{"compound": "N on O's site with added H near the interface of amorphous Al2O3 on β-Ga2O3(-201)", "system": "β-Ga₂O₃, 3.3 Å from interface 1", "method": "HISS", "remark": "one site in one model; the same calculation in HSE06 missed its lab check", "(+2/0) charge transition level above the VBM of β-Ga₂O₃ [eV]": 1.84}
{"compound": "O vacancy complexed with NH near the a-SiO₂/β-Ga₂O₃(2̄01) heterointerface", "system": "β-Ga₂O₃, 1.0 Å from interface 1", "method": "TASK", "remark": "one site in one model; the passivant doesn't stay bonded at the defect; includes a wider rearrangement of the stack; an unsure charge correction; the same calculation in HSE06 missed its lab check", "(+6/0) charge transition level above the VBM of β-Ga₂O₃ [eV]": 0.73}